HISS gives Ta3Ru (Fm-3m) a theoretical Eg of 0.00 eV.
PBEsol+DMFT gives HfV2Mn3 (P4/mmm) a theoretical Eg of 0.00 eV.
HSE gives CdAu2Sn (Pm) a theoretical Eg of 0.00 eV.
vdW-DF2 predicts that ScAlN2 (P-4m2) (at 8 GPa) has a theoretical Eg of 2.37 eV.
r²SCAN predicts that NbV5N3 (Cm) has a theoretical Eg of 0.00 eV.
evGW@r2SCAN predicts that Li3BrICl (Cc) has a theoretical Eg of 7.59 eV.
LAK gives IrRhZnAl (F-43m) (-2.4% biaxial strain in the (110) plane, other dimensions held) a theoretical Eg of 0.00 eV.
PBEsol0 gives Ca4Si2Se7S (Pm) (+1.6% biaxial strain in the (100) plane, other dimensions held) a theoretical Eg of 4.00 eV.
sX-LDA gives magnesium telluride (P42/mnm) (at 1.5 GPa) a theoretical Eg of 2.80 eV. As measured, MgTe (phase not stated) at ambient pressure has a band gap of 3.49 eV.
r2SCANh gives sodium yttrium oxide (I41/amd) a theoretical Eg of 5.86 eV.
HSE gives MgZnSn2Se3Te (Cm) a theoretical Eg of 1.31 eV.
DD-r2SCANH gives CaSiTeO6 (P-6c2) a theoretical Eg of 7.13 eV.